r²SCAN gives ScTe2Th (space group #194) a magnetization M of 0.0 μB/atom.
r2SCAN+U gives Ba2MnO3 (space group C2/c) a magnetization M of 0.0 μB/atom.
r²SCAN gives CoCs2F6V (space group #51) a magnetization M of 0.0 μB/atom.
r²SCAN gives Li2AgF4 (space group I4/mmm) a magnetization M of 0.0 μB/atom.